First-principles data

compound & case & theory & remark & ΔE$_{rxn}$ per molecule (vs uncoated surface + gas, negative if favourable) [eV] \\
\hline
pristine Ta(110) & ordered monolayer of the carboxylic acid C7H6O2 (R-COOH → RCOO* + ½ H2, R = phenyl), 4.35 molecules per nm², 2 per cell & r2SCAN+rVV10 on rev-vdW-DF2 geometries & not checked against measurements; a carboxylate has bent over, and binds through its carbon too & -4.03 \\